First-principles data

Compound, Symmetry, System, Functional, Result
Mo2TaTe8W, #6, -, LDA (VWN), D(E) averaged from about 0.4 eV below to about 0.4 eV above EF 0.339 states/eV per atom
CdMgO6Sn2, #146, -1% uniaxial deformation along [1-100], PBEsol+D3(BJ), computed Eg 1.7 eV